Simulation summary

When TaTi2NiSi4 (space group Pm) is calculated with DFT (PBE), the mean bond length between the Ta site and its 14 nearest neighbours is 2.924 Å.